Computed values

* La2NiCuZn4 (Amm2): r²SCAN field gradient Vzz (Ni) 9.84 ×10²¹ V/m², field gradient's asymmetry (Ni) 0.20, quadrupole coupling size (Ni) 38.5 MHz, highest NQR line (Ni) 19.4 MHz, field gradient Vzz (Cu) 8.67 ×10²¹ V/m², field gradient's asymmetry (Cu) 0.06
* RbK6NaO (P1): r²SCAN field gradient Vzz (Rb) -0.89 ×10²¹ V/m², field gradient's asymmetry (Rb) 0.42, quadrupole coupling size (Rb) 2.89 MHz, highest NQR line (Rb) 1.48 MHz, field gradient Vzz (Na) 0.01 ×10²¹ V/m², field gradient Vzz (O) -0.08 ×10²¹ V/m²
* Cs3In2Br9 (P63/mmc): r²SCAN+rVV10 field gradient Vzz (In) 4.44 ×10²¹ V/m², field gradient's asymmetry (In) 0.00, quadrupole coupling size (In) 83.0 MHz, highest NQR line (In) 13.8 MHz
* RhClF8 (P-1): r²SCAN+rVV10 field gradient Vzz (Cl) -75.4 ×10²¹ V/m², field gradient's asymmetry (Cl) 0.20, quadrupole coupling size (Cl) 149 MHz, highest NQR line (Cl) 75.0 MHz
* KCaHfSbO6 (F-43m): r²SCAN field gradient Vzz (K) 0.00 ×10²¹ V/m², field gradient Vzz (Ca) 0.00 ×10²¹ V/m², field gradient Vzz (Hf) 0.00 ×10²¹ V/m², field gradient Vzz (Sb) 0.00 ×10²¹ V/m², field gradient Vzz (O) 7.23 ×10²¹ V/m², field gradient's asymmetry (O) 0.66
* WCoNi (Imm2): r²SCAN field gradient Vzz (Ni) 1.68 ×10²¹ V/m², field gradient's asymmetry (Ni) 0.79, quadrupole coupling size (Ni) 6.57 MHz, highest NQR line (Ni) 3.61 MHz
* Sr2InRuO6 (Fm-3m): r²SCAN field gradient Vzz (Sr) 0.066 ×10²¹ V/m², field gradient's asymmetry (Sr) 0.00, quadrupole coupling size (Sr) 0.484 MHz, highest NQR line (Sr) 0.081 MHz, field gradient Vzz (In) -0.017 ×10²¹ V/m², field gradient's asymmetry (In) 0.00
* C<sub>28</sub>H<sub>24</sub>N<sub>2</sub>O<sub>2</sub>S (C2): r²SCAN+rVV10 field gradient Vzz (O) -14.9 ×10²¹ V/m², field gradient's asymmetry (O) 0.16, quadrupole coupling size (O) 9.25 MHz, highest NQR line (O) 2.76 MHz, field gradient Vzz (N) -9.62 ×10²¹ V/m², field gradient's asymmetry (N) 0.05
* yttrium silver gold selenide (Y<sub>2</sub>AgAuSe<sub>4</sub>) (P-6m2): r²SCAN+rVV10 field gradient Vzz (Ag) -20.7 ×10²¹ V/m², field gradient's asymmetry (Ag) 0.00, field gradient Vzz (Y) 0.95 ×10²¹ V/m², field gradient's asymmetry (Y) 0.00
* Na2LaInCl6 (R3): r²SCAN+rVV10 field gradient Vzz (La) 2.77 ×10²¹ V/m², field gradient's asymmetry (La) 0.00, quadrupole coupling size (La) 13.8 MHz, highest NQR line (La) 2.96 MHz, field gradient Vzz (In) 2.54 ×10²¹ V/m², field gradient's asymmetry (In) 0.00
* LaNiB<sub>3</sub>O<sub>7</sub> (Cmme): r²SCAN+U field gradient Vzz (La) -17.0 ×10²¹ V/m², field gradient's asymmetry (La) 0.92, quadrupole coupling size (La) 84.6 MHz, highest NQR line (La) 16.5 MHz, field gradient Vzz (Ni) -7.19 ×10²¹ V/m², field gradient's asymmetry (Ni) 0.01
* monoclinic AgSCN: r²SCAN field gradient Vzz (Ag) -17.1 ×10²¹ V/m², field gradient's asymmetry (Ag) 0.36, field gradient Vzz (C) -2.91 ×10²¹ V/m², field gradient's asymmetry (C) 0.04, field gradient Vzz (N) -3.39 ×10²¹ V/m², field gradient's asymmetry (N) 0.36